{"formula": "Mn2TaS6 (10-1)", "sg": "C2/m", "case": "terminated by 2 S, with 4 S beneath", "xc": "r²SCAN+rVV10", "cleavage energy Ecl [meV/Å^2]": 20.4, "direction-averaged surface stress (tensile positive) [N/m]": 0.1}
{"formula": "KSn(C2O4)F", "sg": "P21/c", "case": "(100) surface, ending in Sn over O", "xc": "r²SCAN+rVV10", "cleavage energy Ecl [meV/Å^2]": 21.2, "direction-averaged surface stress (tensile positive) [N/m]": -0.1}
{"formula": "C8H4O4Sn", "sg": "C2", "case": "(001) surface, ending in H over H and C", "xc": "r²SCAN+rVV10", "cleavage energy Ecl [meV/Å^2]": 11.0, "direction-averaged surface stress (tensile positive) [N/m]": 0.1}
{"formula": "Y3Zr2N4 (0001)", "sg": "P-3m1", "case": "Y-terminated, with N and Zr beneath", "xc": "r²SCAN+rVV10", "cleavage energy Ecl [meV/Å^2]": 164.2, "direction-averaged surface stress (tensile positive) [N/m]": 0.4}
{"formula": "AgNb2PS10 (100)", "sg": "C2/c", "case": "S-terminated, with 2 S beneath", "xc": "r²SCAN+rVV10", "cleavage energy Ecl [meV/Å^2]": 19.5, "direction-averaged surface stress (tensile positive) [N/m]": 0.0}
{"formula": "2H-MoS2", "sg": "P63/mmc", "case": "(0001) surface, ending in S over Mo", "xc": "r²SCAN+rVV10", "cleavage energy Ecl [meV/Å^2]": 24.0, "direction-averaged surface stress (tensile positive) [N/m]": 0.0}